β-PbO2 [P42/mnm], (110) surface, 7.1 Å film
functional: HSE06
calculated Eg: 1.34 eV
experimental value: bulk PbO2 (β, P42/mnm): optical gap 1.7 eV

orthorhombic ordered Zn0.5Cd0.5As2 [F222, #22]
functional: sX-LDA
calculated Eg: 0.85 eV

hexagonal Ga3RuCa2 [P6_3/mmc, #194]
functional: HSE06
calculated Eg: 0.00 eV

tetragonal AgAu3Sc2(110) [P4mm, #99], 12.4 Å film
functional: HSEsol
calculated Eg: 0.00 eV

monoclinic NiCu2SiO5 [C2/m, #12]
functional: M06-SX
calculated Eg: 4.06 eV

tetragonal GaFe4Ti5 [P4/mmm, #123]
functional: HSE06
calculated Eg: 0.00 eV

tetragonal InCuAg2S4 [I-4, #82]
functional: HSE06
calculated Eg: 0.00 eV

BiPd4Pt, (010)-oriented slab, about 8 Å thick (on the ordered crystal's own axes), with Zn for the outermost Pd
functional: HSE12
calculated Eg: 0.00 eV

tetragonal SnAlMg4(101) [P4/mmm, #123], 15.4 Å film
functional: vdW-DF-C09
calculated Eg: 0.00 eV

Hf3Zr3Ga2O2 [Cm]
functional: r²SCAN
calculated Eg: 0.00 eV

monoclinic VMo3Te2Se6 [Pm, #6]
functional: r2SCAN-L
calculated Eg: 0.00 eV

Heusler SnPd2Hf(110) [Fm-3m, #225], 4.6 Å film
functional: HSE06
calculated Eg: 0.00 eV

tetragonal Al2Rh2Ca(100) [P4/nmm, #129], 8.5 Å film
functional: r²SCAN
calculated Eg: 0.00 eV

cubic HgPd(001) [P2_13, #198], 13.0 Å film
functional: HSE12
calculated Eg: 0.00 eV

cubic ZnNiY2(110) [Fm-3m, #225], 7.3 Å film
functional: HSE06
calculated Eg: 0.00 eV

cubic RuV2Ti(110) [F-43m, #216], 6.4 Å film
functional: LDA
calculated Eg: 0.00 eV

cubic Co3CrS4 [P-43m, #215]
functional: PBEsol+DMFT
calculated Eg: 0.00 eV

monoclinic Hf5ScC6(010) [C2/m, #12], 14.7 Å film
functional: HSE12s
calculated Eg: 0.00 eV

TiCu4 [Pnma], (100) surface, 8.9 Å film
functional: HISS
calculated Eg: 0.00 eV

orthorhombic LiKO [Cmce, #64]
functional: HLE16
calculated Eg: 4.32 eV

Sr2AgBi [Fm-3m], (110) surface, 5.6 Å film
functional: HSE12s
calculated Eg: 0.15 eV

cubic Pb3SrO4 [Pm-3m, #221]
functional: MVS
calculated Eg: 0.00 eV

tetragonal MgCa4(110) [I4/m, #87], 6.8 Å film
functional: HISS
calculated Eg: 0.00 eV

Ca2HfPbO6 [P21/c], (010) surface, 5.8 Å film
functional: r²SCAN
calculated Eg: 2.06 eV